DFT results

Crystal	System	Theory	Remark	Result
a free-standing (100) film of 6 cation layers cut from θ (C2/m) Al2O3	indexed on a 11.8 × 2.9 × 5.6 Å cell, 2×1 cell, with 3 HF taken up on each face per 33 Å² cell	r2SCAN+rVV10	not checked against measurements	surface relaxation of the metal-layer spacing d_1,2 compared with the bulk crystal (first layer outermost, mean of both surfaces) 0.2 %; surface relaxation of the metal-layer spacing d_2,3 compared with the bulk crystal (first layer outermost, mean of both surfaces) 0.3 %; surface relaxation of the metal-layer spacing d_3,4 compared with the bulk crystal (first layer outermost, mean of both surfaces) 0.0 %
monoclinic P21/c Hf0.5Zr0.5O2 with 6.25% cation-site Ga doping and 1.56% of O sites vacant for charge compensation	epitaxially strained to the (001) plane of the polar phase at +3% biaxial strain, in its own lowest-energy orientation, single Hf15Zr15Ga2O63 SQS	r2SCAN+rVV10	-	effective coordination number of gallium 4.9; average bond distance of Ga to its bonded neighbors 1.974 Å; effective coordination number of hafnium 6.5; average bond distance of Hf to its bonded neighbors 2.127 Å; effective coordination number of zirconium 6.4; average bond distance of Zr to its bonded neighbors 2.135 Å